DFT results

[r²SCAN] tetragonal Hf₃Co₂Rh (space group P4/mmm): dNN(Hf–Co) = 2.74 angstrom, dNN(Hf–Rh) = 2.80 angstrom
[r²SCAN] orthorhombic NbPt₅Al₄ (space group Pmmm): dNN(Pt–Al) = 2.61 angstrom, smallest niobium–niobium separation d_min = 2.82 angstrom
[r²SCAN+rVV10] monoclinic TiSn₆F₁₆ (space group C2/c): dNN(Ti–F) = 1.86 angstrom, dNN(Sn–F) = 2.07 angstrom
[r²SCAN] trigonal RbNaNpF₆ (space group P3̄1c): dNN(Np–F) = 2.17 angstrom, dNN(Na–F) = 2.31 angstrom, dNN(Rb–F) = 2.83 angstrom
[r²SCAN] Ba2AgGe2Si (space group Fmmm): dNN(Ge–Si) = 2.44 angstrom, dNN(Ag–Si) = 2.54 angstrom, dNN(Ba–Si) = 3.47 angstrom, dNN(Ba–Ag) = 3.52 angstrom
[r²SCAN] tetragonal Sr₂MgRh₄P₃ (space group P4̄m2): dNN(Rh–P) = 2.32 angstrom, dNN(Mg–Rh) = 2.54 angstrom, dNN(Sr–Rh) = 3.10 angstrom
[r²SCAN] Ca2GeP2 (space group P21/c): dNN(Ge–P) = 2.28 angstrom, dNN(Ca–P) = 2.85 angstrom
[r²SCAN] CaCuIrO5 (space group P1): dNN(Cu–O) = 1.82 angstrom, dNN(Ir–O) = 1.85 angstrom, dNN(Ca–O) = 2.30 angstrom